DFT results

r2SCAN meta-GGA run on YHf3Ru4 (R-3m) finished: worst-axis resistivity scaling figure of merit ρ0 × λ = 16.9 ×10⁻¹⁶ Ω m²
r2SCAN meta-GGA run on LaZn2Ga (P63/mmc) finished: V/N = 20.9 Å^3/atom
r2SCAN meta-GGA run on NiP4 (C2/m) finished: minimum P–P interatomic distance = 2.20 Å, shortest Ni–P distance = 2.24 Å
r2SCAN meta-GGA run on Pd2CuP (Pnma) finished: volume-specific absorption cross-section σ_abs/V of a small sphere in H₂O (400–700 nm) = 19 μm²/μm³, volume-specific absorption cross-section σ_abs/V of a small sphere in H₂O (700–1350 nm) = 6.2 μm²/μm³